First-principles data

According to r2SCAN+D3(BJ), Ag₂HfI₆ (space group R3̄) has a heat of formation of -0.93 eV atom⁻¹.